Simulation summary

cubic MgO2, Mn replacing Mg, 1 in 16
functional: HSE06
unit-cell parameter a: 4.849 Å
average distance from the dopant site to its 6 nearest neighbors: 2.159 Å
change in average atomic volume: 0.944 %

In7P2As3Sb2 (Cm, No. 8), Si replacing In (site 1 of 7), 1 in 21
functional: r2SCAN
unit-cell parameter a: 7.572 Å
b-axis length: 4.374 Å
lattice parameter c: 24.91 Å
average distance from the dopant site to its 4 nearest neighbors: 2.538 Å
change in average atomic volume: -0.799 %

Zr5Mg4 (I4/mmm, No. 139)
functional: r2SCAN
unit-cell parameter a: 9.505 Å
lattice parameter c: 4.472 Å

AlSm3C (Pm-3m, No. 221)
functional: PBEsol
unit-cell parameter a: 4.939 Å

L12 PtNi3 (Pm-3m), Ta substituting for Ni, 1 in 24
functional: r2SCAN
unit-cell parameter a: 3.643 Å
average distance from the dopant site to its 12 nearest neighbors: 2.610 Å
change in average atomic volume: 1.682 %

MnV2Si6 (C222, No. 21)
functional: PBEsol
unit-cell parameter a: 4.438 Å
b-axis length: 7.766 Å
lattice parameter c: 6.334 Å
D_calc: 4.949 g cm⁻³
mean nearest-neighbor separation: 2.459 Å
mean Si–neighbor distance (10 nearest neighbors): 2.534 Å

PtRh2Ru (I4/mmm, No. 139), Zn replacing Pt, 12.5% Zn
functional: r2SCAN
unit-cell parameter a: 3.818 Å
lattice parameter c: 7.666 Å
average distance from the dopant site to its 12 nearest neighbors: 2.701 Å
change in average atomic volume: -0.355 %

B11 AgTi, K replacing Ti, 1 in 16
functional: r2SCAN
unit-cell parameter a: 2.920 Å
lattice parameter c: 8.315 Å
average distance from the dopant site to its 12 nearest neighbors: 3.046 Å
change in average atomic volume: 3.405 %

MnRu3 (Pmmn)
functional: r2SCAN
unit-cell parameter a: 4.181 Å
b-axis length: 5.320 Å
lattice parameter c: 4.618 Å
D_calc: 11.58 g cm⁻³
mean nearest-neighbor separation: 2.573 Å
min. internuclear distance: 2.559 Å

Ni4Co2Fe3Mn3 (P4mm, No. 99), Pt replacing Ni (site 1 of 4), 25% Pt
functional: PBEsol
unit-cell parameter a: 2.505 Å
lattice parameter c: 21.07 Å
average distance from the dopant site to its 12 nearest neighbors: 2.597 Å
change in average atomic volume: 5.210 %

InPtBa2O6 (Fm-3m, No. 225), P replacing O, 1 in 24
functional: r2SCAN
unit-cell parameter a: 8.322 Å
average distance from the dopant site to its 2 nearest neighbors: 2.241 Å
change in average atomic volume: 3.029 %

RhPt4Pd7 (P-3m1), Au substituting for Pt (site 2 of 2), 25% Au
functional: r2SCAN
unit-cell parameter a: 2.767 Å
lattice parameter c: 27.32 Å
average distance from the dopant site to its 12 nearest neighbors: 2.819 Å
change in average atomic volume: 1.244 %